Sn3CaSr (space group Cmcm) was studied in r2SCAN, where its formation energy equals -0.59 eV/atom.

Within r2SCAN, AlCaSr2 (space group P4/mmm) is found to have a formation energy of -0.07 eV/atom.

Within r2SCAN, ScPdAuSn (space group F-43m) is found to have a mean Bader basin volume (Sc) of 10.8 Å³, a mean Bader basin volume (Pd) of 20.5 Å³, a mean Bader basin volume (Au) of 23.1 Å³ and a mean Bader basin volume (Sn) of 19.4 Å³.

PtPdMg4La2 (space group Amm2) was studied in r2SCAN, where its states at the Fermi level equals 0.52 per eV per atom.

Within r2SCAN, Os2PrB2 (space group Fddd) is found to have a states at the Fermi level per eV per atom of its element (Pr 5d) of 0.22, a states at the Fermi level per eV per atom of its element (Os 5d) of 0.59 and a states at the Fermi level per eV per atom of its element (B 2p) of 0.12.

Within r2SCAN, MoGaSbO6 (space group P4_2nm) is found to have a sizes of spin moments (with spin-orbit coupling, Mo) of 1.05 μB.

Sr5As3F (space group I4/mcm) was studied in r2SCAN+rVV10, where its bulk modulus equals 43 GPa.

Within r2SCAN+rVV10, Ba4AsSe2I (space group P2/m) is found to have a nearest neighbours (Ba–Se) of 3.24 Å, a nearest neighbours (Ba–As) of 3.28 Å and a nearest neighbours (Ba–I) of 3.47 Å.